Computed values

Within DD-RSH-CAM, vanadium (V, which isn't a vacancy) on Si's site in 4H-SiC [P63mc] (on the 2a site with 4 C neighbours at a mean 1.88 Å) is found to have a nearest-neighbour distance d$_{NN}$ of V (neighbour: C), charge +1 of 1.90 Å, a displacement of V from the lattice site in charge state +1 of 0.03 Å, a nearest-neighbour distance d$_{NN}$ of V (neighbour: C), charge 0 of 1.95 Å, a displacement of V from the lattice site in charge state 0 of 0.05 Å, a nearest-neighbour distance d$_{NN}$ of V (neighbour: C), charge -1 of 2.02 Å and a displacement of V from the lattice site in charge state -1 of 0.05 Å.